{"formula": "vapor-phase SiF2 insertion into a bond of NbF5 producing Nb(SiF3)F4", "xc": "ωB97M-V//ωB97X-D3(BJ)", "remark": "this method missed its lab check on transition metals' reaction enthalpies", "molar Gibbs energy change on reaction at 200 °C and a pressure of 1 bar [kJ mol⁻¹]": -23.5, "molar Gibbs energy change on reaction at 300 °C and a pressure of 1 bar [kJ mol⁻¹]": -7.0, "molar Gibbs energy change on reaction at 400 °C and a pressure of 1 bar [kJ mol⁻¹]": 9.4}